Calculated properties

HSE06 run on a Si dangling bond (backed by three Si) near the interface of HfO2 on Si(001), 0.7 Å into the Si from interface 2, the lower (001) face of Si against HfO2, total charge 0, reaction: among the atoms of Si-H + HCl, a step that breaks Si-H, O-H and Hf-Cl and forms Si-Cl, Hf-Cl, Hf-H and H-H (remark: one path at one site in one model; not checked against measurements) finished: EIS − [E(neutral passivated site) + E(HCl, gas)] = -0.10 eV, E_final − [E(isolated neutral passivated site) + E(HCl, gas)] = -0.24 eV
r2SCAN+rVV10 run on antipolar o-Hf₀.₅Zr₀.₅O₂ (Pbca) with 6.25% Na cation substitution compensated by 4.69% vacancies on the O sublattice, zero stress, one Hf₁₅Zr₁₅Na₂O₆₁ special quasirandom structure (SQS) finished: volume per cation = 33.50 Å³